1. ordered W0.5Mo0.5S0.5Se1.5 in Cm, +3.6% [010]/[100] shear strain: PET-OMat-S+D3(BJ) (machine-learned potential) E_strain 1.529 meV/atom, shear stress σs 0.695 GPa
2. In4GaAlSb6 in Cm, +2% [100] uniaxial strain: DFT (PBEsol) E_strain 1.834 meV/atom, longitudinal stress in uniaxial tension (+) or compression (−) 0.931 GPa
3. 4H-SiC in P63mc, +1% uniaxial strain along [0001]: PET-OMat-S (machine-learned potential) E_strain 1.676 meV/atom, longitudinal stress in uniaxial tension (+) or compression (−) 5.111 GPa
4. RbYS2 in R-3m, +1% biaxial strain in the (11-20) plane: DFT (PBE) E_strain 1.422 meV/atom, half-trace of the in-plane stress tensor (compression negative) 0.872 GPa
5. W4Mo3 in Fmm2, +1% [010] uniaxial strain: PET-MAD-S 1.6 (machine-learned potential) E_strain 1.417 meV/atom, longitudinal stress in uniaxial tension (+) or compression (−) 2.865 GPa
6. BaCaTi2O6 in P4/mmm, -1% uniaxial strain along [001]: r2SCAN+SOC E_strain 1.114 meV/atom, longitudinal stress in uniaxial tension (+) or compression (−) -2.992 GPa
7. ordered W0.5Mo0.5S2, two-dimensional (2D) nanosheet, biaxial strain ε∥ = -1%: MACE-MPA-0+D3(BJ) (machine-learned potential) E_strain 3.724 meV/atom, mean in-plane 2D stress (positive = tensile) -2.096 N/m
8. CuPt-ordered In0.5Ga0.5Sb, -1.2% [0001] uniaxial strain: SevenNet-0 (machine-learned potential) E_strain 0.586 meV/atom, longitudinal stress in uniaxial tension (+) or compression (−) -0.478 GPa
9. ordered Mo0.25W0.75S0.5Se1.5, two-dimensional (2D) nanosheet, biaxial strain ε∥ = +1.5%: GFN1-xTB (tight binding) E_strain 5.030 meV/atom, mean in-plane 2D stress (positive = tensile) 1.683 N/m
10. Ge5Si7 in P3m1, +2% [1-100] uniaxial strain: Tersoff (force field) E_strain 3.739 meV/atom, longitudinal stress in uniaxial tension (+) or compression (−) 2.850 GPa
11. KNbCl6 in F-43m, +2.4% biaxial strain in (001), no Poisson relaxation: SevenNet-l3i5+D3(BJ) (machine-learned potential) E_strain 2.272 meV/atom, half-trace of the in-plane stress tensor (compression negative) 0.458 GPa
12. BAlN2 in P-4m2, biaxially strained by -1% in the (001) plane: PET-OMAD-S (machine-learned potential) E_strain 2.458 meV/atom, half-trace of the in-plane stress tensor (compression negative) -4.974 GPa